DFT results

formula & space group & method & result \\
\hline
Co-Pd-Pt-Au compound CoPdPtAu & P4mm & r²SCAN & resistivity–mean free path product along the worst axis 26.6 ×10⁻¹⁶ Ω m² \\
scandium arsenide ScAs & P6_3/mmc & r²SCAN & resistivity–mean free path product along the worst axis 97.6 ×10⁻¹⁶ Ω m² \\
Ti-Pt-In-Al compound Ti2Pt2InAl & P-6m2 & r²SCAN & resistivity–mean free path product along the worst axis 23.0 ×10⁻¹⁶ Ω m² \\
Ta-Nb-Mo compound Ta5Nb6Mo & Cmmm & r²SCAN & resistivity–mean free path product along the worst axis 7.08 ×10⁻¹⁶ Ω m² \\
Ir-Pd-Ga compound IrPdGa2 & P4/mmm & r²SCAN & resistivity–mean free path product along the worst axis 14.0 ×10⁻¹⁶ Ω m² \\
Au-In compound Au3In & P6_3/mmc & r²SCAN & resistivity–mean free path product along the worst axis 9.58 ×10⁻¹⁶ Ω m² \\
WRu5Si4 & P4/mmm & r²SCAN & resistivity–mean free path product along the worst axis 31.5 ×10⁻¹⁶ Ω m² \\
Eu2TiSbO7 & Ima2 & r²SCAN & resistivity–mean free path product along the worst axis 238 ×10⁻¹⁶ Ω m²; spin polarization of the current 100 % \\
Hf6CN & P-31c & r²SCAN & resistivity–mean free path product along the worst axis 24.1 ×10⁻¹⁶ Ω m² \\
YHf2Ni9 & R-3m & r²SCAN & resistivity–mean free path product along the worst axis 20.1 ×10⁻¹⁶ Ω m²; spin polarization of the current -4 % \\
Nb-Ni-Ru compound Nb2Ni3Ru3 & Pmmm & r²SCAN & resistivity–mean free path product along the worst axis 19.7 ×10⁻¹⁶ Ω m²; spin polarization of the current 4 % \\
Sc-Zn-Al compound Sc6Zn3Al & P2_1/m & r²SCAN & resistivity–mean free path product along the worst axis 37.6 ×10⁻¹⁶ Ω m² \\
Sn2Y6SbTe3 & C2/m & r2SCAN+rVV10 & resistivity–mean free path product along the worst axis 46.6 ×10⁻¹⁶ Ω m² \\
Na4MgIn3 & P-4m2 & r²SCAN & resistivity–mean free path product along the worst axis 27.2 ×10⁻¹⁶ Ω m² \\
Mo-Pd-Pt compound Mo2Pd3Pt2 & C2/m & r²SCAN & resistivity–mean free path product along the worst axis 14.8 ×10⁻¹⁶ Ω m² \\
Ag-Au-Sn compound Ag7Au3Sn & P3m1 & r²SCAN & resistivity–mean free path product along the worst axis 18.6 ×10⁻¹⁶ Ω m² \\
Ca-La-In compound Ca5LaIn3 & P6_3/mcm & r²SCAN & resistivity–mean free path product along the worst axis 46.1 ×10⁻¹⁶ Ω m²; spin polarization of the current -30 % \\
Sr-Cu-Sn compound Sr2Cu2Sn & C2/c & r²SCAN & resistivity–mean free path product along the worst axis 114 ×10⁻¹⁶ Ω m² \\
NbPt2Se3 & P21/m & r2SCAN+rVV10 & resistivity–mean free path product along the worst axis 130 ×10⁻¹⁶ Ω m² \\
CaNi6As4 & P-6m2 & r²SCAN & resistivity–mean free path product along the worst axis 17.1 ×10⁻¹⁶ Ω m² \\
Zn-Ga-Bi compound ZnGa4Bi & C2/m & r²SCAN & resistivity–mean free path product along the worst axis 54.5 ×10⁻¹⁶ Ω m² \\
scandium palladium germanide Sc6PdGe2 & P-62m & r²SCAN & resistivity–mean free path product along the worst axis 76.7 ×10⁻¹⁶ Ω m²; spin polarization of the current 27 % \\
Fe13Ir3 & Amm2 & r²SCAN & resistivity–mean free path product along the worst axis 16.4 ×10⁻¹⁶ Ω m²; spin polarization of the current 37 % \\
niobium ruthenium boride NbRuB & P-62m & r²SCAN & resistivity–mean free path product along the worst axis 33.2 ×10⁻¹⁶ Ω m²; spin polarization of the current 18 % \\